First-principles data

According to GGA-PBEsol, Bi substituting for Se (site 1 of 2) in a sheet of Ga3Te2Se (16.7% Bi) (remark: doubtful) has a cell spin magnetic moment of 0.500 μB and a largest local magnetic moment (spin contribution) of 0.052 μB.

At the SCAN level, a neutral Zn-site vacancy in CdZnGe2O6 (#146) (40-atom cell) shows a cell spin magnetic moment of 2 μB and a largest local magnetic moment (spin contribution) of 0.099 μB.

At the GGA-PBEsol level, an As substitutional on S in spinel cadmium thioaluminate (6.25% As) (remark: doubtful) shows a cell spin magnetic moment of 0.330 μB and a largest local magnetic moment (spin contribution) of 0.092 μB.

According to DFT-LDA, a neutral Al vacancy (site 3 of 3) in InGa2Al3N6 (Cm) (36-atom cell) has a cell spin magnetic moment of 3 μB and a largest local magnetic moment (spin contribution) of 0.731 μB.

At the GGA-PBE level, a Nb substitutional on Mo in KMo3S3 (#176) (1 in 12) (remark: doubtful) shows a cell spin magnetic moment of 0.000 μB and a largest local magnetic moment (spin contribution) of 0.000 μB.

According to PW91, an As substitutional on Se in MgZn2S2Se (#156) (under +1.5% of biaxial strain in the (0001) plane (on the ordered crystal's own axes), 1 in 4) (remark: doubtful: the moment doesn't fit the electron count, so bands are partly filled on this k-mesh) has a cell spin magnetic moment of 0.556 μB and a largest local magnetic moment (spin contribution) of 0.113 μB.

At the DFT-LDA level, a neutral Ge vacancy in alpha-quartz GeO2 (P3221) (27-atom cell) shows a cell spin magnetic moment of 4 μB.

At the GGA-PBE level, a C substitutional on N (next to 3 Ge) in Ge3Si3N8 (#146) (1 in 16) shows a cell spin magnetic moment of 1 μB and a largest local magnetic moment (spin contribution) of 0.802 μB.